DFT results

r2SCAN+rVV10 run on orthorhombic AlAs3Sr3 in #64, (100) face, top layer 2 Sr, then 2 As, from the bulk band edges finished: ionization potential (IP) = 3.6 eV
r2SCAN meta-GGA run on orthorhombic MnS4Y2 in #36, (130) face, top layer S, then Y and S, from the bulk band edges finished: ionization potential (IP) = 4.8 eV
r2SCAN meta-GGA run on ilmenite-type ZnSiO3 in R-3, (0001) surface, ending in Zn over 3 O, from the bulk band edges finished: ionization potential (IP) = 6.2 eV
HSE06 hybrid DFT run on CaZnO2 in Pna21, (010) surface, ending in O over CaZn, O and CaZnO, from the bulk band edges finished: ionization potential (IP) = 5.7 eV
HSE06 hybrid DFT run on orthorhombic BCrO4Pb in #62, (001) face, top layer Pb, then B, 2 O and O, from the bulk band edges finished: ionization potential (IP) = 4.5 eV
r2SCAN meta-GGA run on orthorhombic O20Sn7Ti3 in #65, (110) face, top layer 5 O, then Ti2Sn3, from the bulk band edges finished: ionization potential (IP) = 8.0 eV
r2SCAN meta-GGA run on monoclinic F6MgSn2 in #14, (011) face, top layer Sn, then F, from the bulk band edges finished: ionization potential (IP) = 7.2 eV
r2SCAN+rVV10 run on monoclinic C6H8ClCuN2 in #15, (20-1) face, top layer half a layer of H, then NH, C, C, C, H, CuC, 2 H, HCl, CH, C, N, N, C, CH, HCl, 2 H, CuC, H, C, C, C, NH, 4 H and NH, from the bulk band edges finished: ionization potential (IP) = 5.1 eV